compound & symmetry & functional & result \\
\hline
Mg5Ga2Sn2 & Cmce & r2SCAN meta-GGA & calculated energy gap 0.00 eV \\
Rb$_{2}$BaAcF$_{8}$ & I$\bar{4}$m2, tetragonal & r2SCAN meta-GGA & average Rb Bader charge 0.91 e; average Ba Bader charge 1.74 e; average Ac Bader charge 2.48 e; average F Bader charge -0.76 e \\
Mg$_{6}$PdSn & P4/mmm, tetragonal & r2SCAN meta-GGA & real dielectric function ε$_{1}$(633 nm) -20; imaginary part of the dielectric function at 633 nm 22 \\
Sc$_{2}$IrAuC & P4/mmm, tetragonal & r2SCAN meta-GGA & perceptual lightness L* 74; redness (a*) -1; CIELAB b* (+ yellow, − blue) 9; chroma in the CIE L*a*b* colour space 9 \\
Hf3Rh2CuGaAl2 & Amm2 & r2SCAN meta-GGA & formation energy from the elements -0.76 eV per atom \\
HfTa2Ir9 & P4/mmm & r2SCAN meta-GGA & mean Hf Bader volume 10.8 Å³; mean Ta Bader volume 11.1 Å³; mean Ir Bader volume 16.3 Å³ \\
Ta$_{4}$FeNi & P4/mcc, tetragonal & r2SCAN meta-GGA & Ta 5d projected DOS at the Fermi level (states/eV per Ta atom) 0.79; Fe 3d projected DOS at the Fermi level (states/eV per Fe atom) 0.66; Ni 3d projected DOS at the Fermi level (states/eV per Ni atom) 0.28 \\
ScCo$_{2}$Ga$_{3}$ & P6/mmm, hexagonal & r2SCAN meta-GGA & unscreened free-electron (Drude) plasma energy 2.51 eV; smallest principal value of unscreened ħω_p 2.16 eV; lowest plasmon energy 16.12 eV; LSPR quality factor −ε′/ε″ (λ = 633 nm) 0.05; solar absorptance α$_{s}$ (opaque) 47 %; light transmittance τ$_{v}$ of a 10 nm layer 33 % \\
tetragonal ScRhPt6 & P4/mmm & r2SCAN meta-GGA & modulus of rigidity (G) 92.0 GPa; modulus of elasticity in tension 244 GPa; Poisson's ratio ν 0.33; calculated density 17.7 g/cc; K 236 GPa; elastic anisotropy (universal index) 0.33 \\
TbYO2Te & P21/m & r2SCAN meta-GGA & electron density-of-states effective mass 1.1 m0; CB effective density of states at room temperature 3.1e+19 cm⁻³; energy of the next conduction band above the lowest one 0.00 eV; effective mass of a hole (m*$_{h}$) 0.58 m0; density-of-states mass m$_{d}$* for holes 2.1 m0; effective density of states for holes at room temperature 7.8e+19 cm⁻³ \\
YIrGe & Pnma, orthorhombic & r2SCAN meta-GGA & average Y Bader charge 1.72 e; average Ir Bader charge -1.47 e; average Ge Bader charge -0.25 e \\
Ba$_{2}$ThIrO$_{6}$ & Fm$\bar{3}$m, cubic & HSE06 hybrid DFT & calculated energy gap 0.66 eV \\
Y$_{2}$Cu$_{2}$Sb & P4/mbm, tetragonal & r2SCAN meta-GGA & Y 4d projected DOS at the Fermi level (states/eV per Y atom) 0.81; Cu 3d projected DOS at the Fermi level (states/eV per Cu atom) 0.053; Sb 5s projected DOS at the Fermi level (states/eV per Sb atom) 0.015; Sb 5p projected DOS at the Fermi level (states/eV per Sb atom) 0.089 \\
Cs4TlAg3F12 & Im-3m & r2SCAN meta-GGA & calculated energy gap 0.00 eV \\
K$_{3}$Sm$_{2}$AcSe$_{6}$ & C2/m, monoclinic & r2SCAN+rVV10 & m$_{e}$* 0.55 m0 \\
FrAuUSe$_{3}$ & Cmcm, orthorhombic & r2SCAN+rVV10 & absolute local spin moment on U including SOC 1.93 Bohr magnetons; net spin magnetisation including spin-orbit coupling 1.89 μB per formula unit \\
Al2SbAs & I-42d & r2SCAN+rVV10 & mean Al Bader volume 8.6 Å³; mean Sb Bader volume 46.2 Å³; mean As Bader volume 39.5 Å³ \\
Ca$_{2}$MgSn$_{9}$ & P4/mmm, tetragonal & r2SCAN meta-GGA & absorption cross section per particle volume (C$_{abs}$/V) for a small sphere immersed in water, 400 to 700 nm 8.4 μm²/μm³; absorption cross section per particle volume (C$_{abs}$/V) for a small sphere immersed in water, 700 to 1350 nm 1.4 μm²/μm³ \\
Cs$_{4}$NaNp$_{3}$O$_{12}$ & I4/mmm, tetragonal & r2SCAN+U & formation energy from the elements -2.60 eV per atom \\
Mg$_{2}$Ni$_{3}$Ge & R$\bar{3}$m, rhombohedral & r2SCAN meta-GGA & compression modulus 132 GPa \\
SrRhPtSn2 & P4/nmm & r2SCAN meta-GGA & unscreened free-electron (Drude) plasma energy 3.89 eV; smallest principal value of unscreened ħω_p 2.96 eV; lowest plasmon energy 12.45 eV; LSPR quality factor −ε′/ε″ (λ = 633 nm) 0.70; solar absorptance α$_{s}$ (opaque) 38 %; light transmittance τ$_{v}$ of a 10 nm layer 35 % \\
Sr$_{2}$RhPt$_{3}$Zn$_{4}$ & P$\bar{4}$m2, tetragonal & r2SCAN meta-GGA & imaginary part of the interband dielectric function at 0.5 eV 45; imaginary part of the interband dielectric function at 0.75 eV 35; imaginary part of the interband dielectric function at 1 eV 36; imaginary part of the interband dielectric function at 1.25 eV 30; imaginary part of the interband dielectric function at 1.5 eV 26; imaginary part of the interband dielectric function at 2 eV 19 \\
MgSnTeO$_{6}$ & P321, trigonal & r2SCAN meta-GGA & compression modulus 150 GPa \\
Cs$_{3}$Li$_{2}$F$_{6}$ & I4/mmm, tetragonal & r2SCAN meta-GGA & occupation n_5p per Cs atom 5.9; normalized first moment of the occupied Cs 5p projected density of states about E$_{F}$ -4.80 eV; occupation n_2p per F atom 5.7; normalized first moment of the occupied F 2p projected density of states about E$_{F}$ -1.02 eV \\
Y$_{2}$NbPt$_{4}$Ge$_{3}$ & P$\bar{4}$m2, tetragonal & r2SCAN meta-GGA & g(E$_{F}$) 0.57 per eV per atom \\
SrAm$_{2}$Se$_{4}$ & I$\bar{4}$2d, tetragonal & r2SCAN+rVV10 & ρλ along the worst axis 103 ×10⁻¹⁶ Ω m²; transport spin polarisation 100 % \\
Sc3AgAu2 & P4/mmm & r2SCAN meta-GGA & occupation n_3d per Sc atom 1.9; normalized first moment of the occupied Sc 3d projected density of states about E$_{F}$ -2.24 eV; occupation n_4d per Ag atom 9.7; normalized first moment of the occupied Ag 4d projected density of states about E$_{F}$ -5.33 eV; occupation n_5d per Au atom 9.6; normalized first moment of the occupied Au 5d projected density of states about E$_{F}$ -5.24 eV \\
Nd(NO$_{3}$)(SO$_{4}$)·3H$_{2}$O & P2$_{1}$/m, monoclinic & r2SCAN+rVV10 & valence-band separation E$_{v1}$ − E$_{v2}$ 0.00 eV \\
MgTi$_{4}$S$_{8}$ & C2/m, monoclinic & r2SCAN meta-GGA & real dielectric function ε$_{1}$(633 nm) 4.4; imaginary part of the dielectric function at 633 nm 9.0 \\
K$_{2}$NbCl$_{6}$ & P4/mnc, tetragonal & r2SCAN+rVV10 & mean K Bader volume 21.4 Å³; mean Nb Bader volume 11.9 Å³; mean Cl Bader volume 30.4 Å³ \\
Sc$_{4}$RhZn$_{2}$Ga & R$\bar{3}$m, rhombohedral & r2SCAN meta-GGA & principal EFG component V$_{zz}$ at the Ga site -1.67 ×10²¹ V/m²; EFG asymmetry parameter η at the Ga site 0.00; Ga quadrupolar coupling constant C$_{Q}$ (absolute value) 6.92 MHz; frequency of the uppermost Ga NQR line 3.46 MHz \\
monoclinic NaRhF4 & P21/c & r2SCAN shifted to the HSE06 gap & n(0) 1.75; optical dielectric constant 3.06; real part of the complex refractive index at 589 nm 1.82; long-wavelength refractive-index anisotropy 0.132; Δn at 589 nm 0.197; Abbe coefficient 12 \\